First-principles data

Within SevenNet-l3i5 (machine-learned potential), α-LiAlO2 (R-3m) (-2.4% biaxial strain in the (0001) plane) is found to have an energy relative to the unstrained cell of 14.44 meV/atom and a mean in-plane stress, positive in tension of -12.24 GPa.
Within PET-OMAD-S (machine-learned potential), ordered Ge₀.₅Si₀.₅O₂ (Cmmm) (+1.6% [100] uniaxial strain) is found to have an energy relative to the unstrained cell of 3.234 meV/atom and a uniaxial stress, positive in tension of 7.293 GPa.
CrO3 (Ama2) (+0.8% biaxial strain in the (010) plane) was studied in PBE+D3(BJ), where its energy relative to the unstrained cell equals 0.189 meV/atom and its mean in-plane stress, positive in tension equals 0.450 GPa.
Within PBE+D3(BJ), gray As (-1.2% [11̄00] uniaxial strain) is found to have an energy relative to the unstrained cell of 0.993 meV/atom and a uniaxial stress, positive in tension of -1.198 GPa.
Within PET-OMat-S (machine-learned potential), Sn₂Cu₃Ni₃ (Pmm2) (biaxially strained by +1% in the (100) plane) is found to have an energy relative to the unstrained cell of 1.714 meV/atom and a mean in-plane stress, positive in tension of 2.027 GPa.
ordered Ba₀.₅Sr₀.₅Hf₀.₅Ti₀.₅O₃ (Cm) (+1% [001] uniaxial strain) was studied in PET-MAD-S 1.6 (machine-learned potential), where its energy relative to the unstrained cell equals 1.050 meV/atom and its uniaxial stress, positive in tension equals 2.533 GPa.
Na2OsO4 (P-62m) (-1.2% biaxial strain in the (0001) plane) was studied in PBE, where its energy relative to the unstrained cell equals 1.653 meV/atom and its mean in-plane stress, positive in tension equals -1.449 GPa.
Al₂Ru (I4/mmm) (-1% [100] uniaxial strain) was studied in PBEsol, where its energy relative to the unstrained cell equals 1.202 meV/atom and its uniaxial stress, positive in tension equals -2.576 GPa.
Within MACE-MPA-0 (machine-learned potential), NbHf₅C₆ (C2/m) (biaxially strained by -1% in the (001) plane) is found to have an energy relative to the unstrained cell of 4.843 meV/atom and a mean in-plane stress, positive in tension of -6.355 GPa.
NbTa₂HfC₄ (Cmmm) (-1.5% [100] uniaxial strain) was studied in PET-OMat-S (machine-learned potential), where its energy relative to the unstrained cell equals 3.264 meV/atom and its uniaxial stress, positive in tension equals -6.151 GPa.
Within PET-MAD-S 1.6 (machine-learned potential), ferroelectric orthorhombic HfO₂ (biaxially strained by -2% in the (001) plane) is found to have an energy relative to the unstrained cell of 14.01 meV/atom and a mean in-plane stress, positive in tension of -10.38 GPa.
Ti₃Sr₂BaO₉ (Cmmm) (biaxially strained by +1% in the (001) plane) was studied in MACE-MPA-0 (machine-learned potential), where its energy relative to the unstrained cell equals 2.533 meV/atom and its mean in-plane stress, positive in tension equals 3.173 GPa.
wurtzite SiC (-1% [112̄0] uniaxial strain) was studied in EDIP (force field), where its energy relative to the unstrained cell equals 1.289 meV/atom and its uniaxial stress, positive in tension equals -3.972 GPa.
RbCl (Pm3̄m) (biaxially strained by -1% in the (110) plane) was studied in PBEsol, where its energy relative to the unstrained cell equals 0.872 meV/atom and its mean in-plane stress, positive in tension equals -0.416 GPa.
Within MACE-MPA-0 (machine-learned potential), a 2D form of ordered SnS₁.₂₅Te₀.₅Se₀.₂₅ (strained +0.5% along both in-plane axes) is found to have an energy relative to the unstrained cell of 0.482 meV/atom and a mean in-plane stress, positive in tension of 0.360 N/m.
PtNiSi2 (Pmc21) (-2.4% biaxial strain in the (100) plane, other dimensions held) was studied in PBE (remark: doubtful), where its energy relative to the unstrained cell equals 20.14 meV/atom.
Within PET-OMat-S+D3(BJ) (machine-learned potential), zinc-blende InP (biaxially strained by -2% in the (001) plane) is found to have an energy relative to the unstrained cell of 5.556 meV/atom and a mean in-plane stress, positive in tension of -1.773 GPa.
Zn₂PBr (R3m) (biaxially strained by +1% in the (0001) plane) was studied in PET-MAD-S 1.6+D3(BJ) (machine-learned potential), where its energy relative to the unstrained cell equals 1.870 meV/atom and its mean in-plane stress, positive in tension equals 1.315 GPa.
A 2D form of ordered Zr₀.₅Ti₀.₅SnS₄ (strained +1.5% along both in-plane axes) was studied in PET-OMat-S (machine-learned potential), where its energy relative to the unstrained cell equals 4.091 meV/atom and its mean in-plane stress, positive in tension equals 1.098 N/m.
Al₄AuNdGe₂ (R3̄m) ((101̄0)-plane biaxial strain: +2%, cell clamped out of plane) was studied in PET-OMat-S (machine-learned potential), where its energy relative to the unstrained cell equals 8.624 meV/atom and its mean in-plane stress, positive in tension equals 3.211 GPa.
rutile MgF2 (P42/mnm) (-1.5% uniaxial strain along [100]) was studied in SevenNet-0 (machine-learned potential), where its energy relative to the unstrained cell equals 0.636 meV/atom and its uniaxial stress, positive in tension equals -1.196 GPa.
In₃Ni₂ (P3̄m1) (biaxially strained by +2% in the (0001) plane) was studied in LDA (remark: doubtful), where its energy relative to the unstrained cell equals 9.488 meV/atom.
ordered InP₀.₂₅As₀.₇₅ (Pmm2) ((001)-plane biaxial strain: +2.4%, cell clamped out of plane) was studied in PET-MAD-S 1.6 (machine-learned potential), where its energy relative to the unstrained cell equals 11.92 meV/atom and its mean in-plane stress, positive in tension equals 2.739 GPa.
Within MACE-MPA-0 (machine-learned potential), Mn₂BaSb₂ (I4/mmm) (+2.4% axial strain along [110] at fixed cross-section) (remark: not the ground state) is found to have an energy relative to the unstrained cell of 2.676 meV/atom and a uniaxial stress, positive in tension of 1.311 GPa.